First-principles data

A neutral interstitial C atom (C_i) in cesium superoxide (I4/mmm) (-2% biaxial strain in the (001) plane, 24-atom supercell) was studied in AM05, where its average DOS within approximately ±0.4 eV of the Fermi level equals 0.805 states/eV per atom.
Within rSCAN, pyrite-type palladium diselenide is found to have an average DOS within approximately ±0.4 eV of the Fermi level of 0.550 states/eV per atom.